bare W(110) slab, reaction Zr(NMe2)4 → C8H23N4Zr* + H* (by C-H scission; Zr(NMe2)4 = tetrakis(dimethylamido)zirconium) at a full inhibitor layer of acetylacetone (enol) (bound by Hacac → C5H7O2* + ½ H2; 2.7 per nm²), less one molecule per cell,, A = 1.48 nm² per cell | r²SCAN+rVV10 | transition-state Bader charge of the reacting W atom: 0.19 e | transition-state Bader charge of the reacting C atom: 0.06 e | transition-state Bader charge of the reacting H atom: -0.16 e